{"formula": "Cu₄AuAg₃Pt₆", "sg": "P1, #1", "xc": "DFT-PBEsol", "DOS within ~0.4 eV of EF [states/eV per atom]": 0.619, "E_mix (ref. Pt₃Ag₂Cu₂ and Pt₃Au₂Cu₂, both C2/m) [meV per atom]": -2.192}